We ran optB86b-vdW on SiH2F2 (Amm2, No. 38) and found that its mean atomic volume is 19.0 A^3/atom.

When LaPt3Be2 (P6/mmm, No. 191) is calculated with r2SCAN meta-GGA, the net spin moment is 0.00 μB/atom.

We ran r2SCAN meta-GGA on copper cobaltite (CuCo2O4) (R3m, No. 160) and found that its mean atomic volume is 9.4 A^3/atom.

When SmPdSn (P-62m, No. 189) is calculated with GGA-PBE, the crystal density is 9.09 g/cm³, the formation energy with respect to competing phases is -91 meV atom⁻¹ and the total DOS at the Fermi energy is 0.36 per eV per atom.

We ran r2SCAN+rVV10 on LiMnSbTe3 (Cm, No. 8) and found that its net spin moment is 0.00 μB/atom.

When LiMnCl3 (P1) is calculated with r2SCAN meta-GGA, the mean atomic volume is 20.4 A^3/atom.

We ran r2SCAN+U on MnTeO5 (P-1, No. 2) and found that its crystal density is 6.01 g/cm³ and its formation energy with respect to competing phases is 90 meV atom⁻¹.

When CuScTe2 (P3m1, No. 156) is calculated with r2SCAN meta-GGA, the mean atomic volume is 26.0 A^3/atom.